With r2SCAN, we obtain for monoclinic Mg5MnSe6 (C2/m, monoclinic) (evaluated at temperature T = 300 K) a median free path (heat carriers) of 48 nm, a median speed (heat carriers) of 3.0 km/s and a median lifetime (heat carriers) of 16 ps. Calculations on B2 PdCu (Pm-3m, cubic) (evaluated at temperature T = 300 K) with r2SCAN yield a median free path (heat carriers) of 6.2 nm, a median speed (heat carriers) of 2.8 km/s and a median lifetime (heat carriers) of 2.0 ps. Calculations on tetragonal CuBO2 (I-42d, tetragonal) (evaluated at temperature T = 300 K) with r2SCAN yield a median free path (heat carriers) of 4.2 nm, a median speed (heat carriers) of 3.3 km/s and a median lifetime (heat carriers) of 1.6 ps. With r2SCAN, we obtain for orthorhombic BaRh2Ge4S6 (Pbca, orthorhombic) (evaluated at temperature T = 600 K) a median free path (heat carriers) of 23 nm, a median speed (heat carriers) of 2.6 km/s and a median lifetime (heat carriers) of 8.7 ps. With r2SCAN, we obtain for orthorhombic Gd3ScO6 (Cmc21, orthorhombic) (evaluated at temperature T = 300 K) a median free path (heat carriers) of 55 nm, a median speed (heat carriers) of 2.7 km/s and a median lifetime (heat carriers) of 17 ps. Calculations on orthorhombic SiP2 (Pnma, orthorhombic) (evaluated at temperature T = 600 K) with r2SCAN+rVV10 yield a median free path (heat carriers) of 63 nm, a median speed (heat carriers) of 3.3 km/s and a median lifetime (heat carriers) of 17 ps. Calculations on Cu2GaBSe4 (I-4) (at 300 K) with r2SCAN yield a median free path (heat carriers) of 120 nm, a median speed (heat carriers) of 2.5 km/s and a median lifetime (heat carriers) of 43 ps. With r2SCAN+U, we obtain for olivine MgCoSiO4 (evaluated at temperature T = 300 K) a median free path (heat carriers) of 24 nm, a median speed (heat carriers) of 3.9 km/s and a median lifetime (heat carriers) of 6.0 ps. With r2SCAN+U, we obtain for Al3CrO6 (Pc) (at 300 K) a median free path (heat carriers) of 82 nm, a median speed (heat carriers) of 5.7 km/s and a median lifetime (heat carriers) of 12 ps. With r2SCAN+U, we obtain for monoclinic La3YFe4O12 (Pm, monoclinic) (evaluated at temperature T = 600 K) a median free path (heat carriers) of 25 nm, a median speed (heat carriers) of 3.2 km/s and a median lifetime (heat carriers) of 6.0 ps. With r2SCAN, we obtain for triclinic V7S8 (P-1, triclinic) (evaluated at temperature T = 600 K) a median free path (heat carriers) of 25 nm, a median speed (heat carriers) of 3.5 km/s and a median lifetime (heat carriers) of 6.4 ps. With r2SCAN+rVV10, we obtain for monoclinic SbSe2 (C2/m, monoclinic) (evaluated at temperature T = 300 K) a median free path (heat carriers) of 14 nm, a median speed (heat carriers) of 1.6 km/s and a median lifetime (heat carriers) of 8.8 ps.